Calculated properties

With MACE-MPA-0 (machine-learned potential), we obtain for Ti2Co4GeAl (No. 123) a c44 of 91.71 GPa, a νH of 0.335, a polycrystalline longitudinal sound velocity of 6.173 km s⁻¹, a polycrystalline shear wave velocity of 3.072 km s⁻¹ and a θD from elastic constants of 444.4 K.
With DFT-PBEsol, we obtain for SnSi5N8 (No. 216) a c44 of 257.9 GPa, a νH of 0.225, a Vickers hardness (empirical model) of 27.99 GPa, a polycrystalline longitudinal sound velocity of 10.38 km s⁻¹, a polycrystalline shear wave velocity of 6.184 km s⁻¹ and a θD from elastic constants of 976.8 K.